Formula & System & Functional & Remark & Lowest-formation-energy charge state with the Fermi level at the valence band edge of 4H-SiC [e] & Stable defect charge in the n-type limit (E$_F$ = E$_{CBM}$) of 4H-SiC [e] \\
\hline
interstitial C near the interface between nitrided SiO$_2$ and the polar faces of 4H-SiC & 5.9 Å into the 4H-SiC from interface 1, the Si face, (0001), of 4H-SiC against nitrided SiO2, bonded to 1 C + 2 Si at charge +2, bonded to 1 C + 3 Si at charge -2 & HISS & one site in one model; shallow levels aren't counted; its rebonding leaves an atom further out short of a bond & 2 & -2 \\